Crystal & Symmetry & Functional & E$_{f}$ [eV atom⁻¹] \\
\hline
CsF$_{2}$Rb & P4/mmm & AM05 & -2.47 \\